Calculated properties

- gaseous GaS, name: gallium monosulfide: binary-encounter-Bethe (BEB) theory on G0W0 levels//ωB97X-D3(BJ) (remark: this method missed its lab check) peak total electron-impact ionisation cross-section 7.81 Å²
- gaseous Ru(acac), name: (acetylacetonato)ruthenium: binary-encounter-Bethe (BEB) theory on G0W0 levels//ωB97X-D3(BJ) (remark: not checked against measurements; a ground state's spin is unsure) peak total electron-impact ionisation cross-section 25.3 Å², electron kinetic energy at the ionisation cross-section peak (E$_{peak}$) 74 eV
- gaseous AuCl, name: gold monochloride: binary-encounter-Bethe (BEB) theory on G0W0 levels//ωB97X-D3(BJ) (remark: not checked against measurements) peak total electron-impact ionisation cross-section 10.3 Å², electron kinetic energy at the ionisation cross-section peak (E$_{peak}$) 72 eV
- gaseous GeMe3I, name: iodotrimethylgermane: binary-encounter-Bethe (BEB) theory on G0W0 levels//ωB97X-D3(BJ) (remark: this method missed its lab check) peak total electron-impact ionisation cross-section 19.0 Å²
- gaseous La(NH2)2, name: diamidolanthanum: binary-encounter-Bethe (BEB) theory on G0W0 levels//ωB97X-D3(BJ) (remark: not checked against measurements) peak total electron-impact ionisation cross-section 13.5 Å², electron kinetic energy at the ionisation cross-section peak (E$_{peak}$) 60 eV
- gaseous C6H5F, name: fluorobenzene: binary-encounter-Bethe (BEB) theory on G0W0 levels//ωB97X-D3(BJ) (remark: this method missed its lab check) peak total electron-impact ionisation cross-section 14.2 Å²
- gaseous InCl(AsH3), name: (arsine)chloroindium: binary-encounter-Bethe (BEB) theory on Hartree-Fock orbitals with an ωB97M-V threshold (remark: this method missed its lab check) peak total electron-impact ionisation cross-section 12.8 Å²
- gaseous Si(O)HBr, name: bromohydridooxosilicon: binary-encounter-Bethe (BEB) theory on Hartree-Fock orbitals with an ωB97M-V threshold (remark: this method missed its lab check) peak total electron-impact ionisation cross-section 8.32 Å²
- gaseous AuBr, name: gold monobromide: binary-encounter-Bethe (BEB) theory on G0W0 levels//ωB97X-D3(BJ) (remark: not checked against measurements) peak total electron-impact ionisation cross-section 11.1 Å², electron kinetic energy at the ionisation cross-section peak (E$_{peak}$) 67 eV